DFT results

r²SCAN gives Ta2Nb2V7Ge in R-3m a r2SCAN plasma frequency of 2.64 eV, an electrical resistivity of a square nanowire 8 nm wide at room temperature (r2SCAN) of 140.1 μΩ-cm, a phonon-limited resistivity at 77 K from the Ziman formula (r2SCAN) of 21.64 μΩ-cm, a Drude relaxation time at room temperature (r2SCAN) of 4.3 fs, a temperature coefficient of resistivity (TCR) due to electron-phonon scattering at room temperature, calculated with r2SCAN of 0.373 % per K and a r2SCAN electrical resistivity anisotropy ratio (max/min) of 2.94.

the bands' velocities (r2SCAN, with PBEsol's spin-orbit correction) gives Pt3Sn2Bi in Cmcm a r2SCAN plasma frequency of 4.12 eV.

r²SCAN gives AgZn7Al4 in P-3m1 a r2SCAN plasma frequency of 7.81 eV, an electrical resistivity of a square nanowire 8 nm wide at room temperature (r2SCAN) of 14.8 μΩ-cm, a phonon-limited resistivity at 77 K from the Ziman formula (r2SCAN) of 1.31 μΩ-cm, an electron momentum relaxation time at room temperature (Drude model) of 10.0 fs, a temperature coefficient of resistivity (TCR) due to electron-phonon scattering at room temperature, calculated with r2SCAN of 0.364 % per K and a r2SCAN electrical resistivity anisotropy ratio (max/min) of 1.83.

the bands' velocities (r2SCAN, with PBEsol's spin-orbit correction) gives IrO2 in P42/mnm a r2SCAN plasma frequency of 3.32 eV.

the bands' velocities (r2SCAN, with PBEsol's spin-orbit correction) predicts that AcInGa in P63mc (spin-orbit: if heavy) has a r2SCAN plasma frequency of 3.19 eV.

r²SCAN predicts that Hf5O2N5 in C2/m has a r2SCAN plasma frequency of 2.99 eV, an electrical resistivity of a square nanowire 8 nm wide at room temperature (r2SCAN) of 37.8 μΩ-cm, a phonon-limited resistivity at 77 K from the Ziman formula (r2SCAN) of 5.63 μΩ-cm, a Drude relaxation time at room temperature (r2SCAN) of 10.9 fs, a temperature coefficient of resistivity (TCR) due to electron-phonon scattering at room temperature, calculated with r2SCAN of 0.445 % per K and a r2SCAN electrical resistivity anisotropy ratio (max/min) of 7.72.

the bands' velocities (r2SCAN, with PBEsol's spin-orbit correction) gives ScZr4Os5 in C2/m a r2SCAN plasma frequency of 4.77 eV.

r²SCAN gives HoAlB4 in P6/mmm a r2SCAN plasma frequency of 5.62 eV, an electrical resistivity of a square nanowire 8 nm wide at room temperature (r2SCAN) of 18.9 μΩ-cm, a phonon-limited resistivity at 77 K from the Ziman formula (r2SCAN) of 1.33 μΩ-cm, a Drude relaxation time at room temperature (r2SCAN) of 12.0 fs, a temperature coefficient of the phonon-limited resistivity at room temperature of 0.463 % per K and a r2SCAN electrical resistivity anisotropy ratio (max/min) of 1.78.